Simulation summary

Compound & Symmetry & Method & Result \\
\hline
CsSn5Cl11 & C2/m & r²SCAN+rVV10 & occupied Cl 3p band center relative to the valence band maximum -2.66 eV \\
CaMn2Ge2 & I4/mmm & r2SCAN & incompressibility 67 GPa \\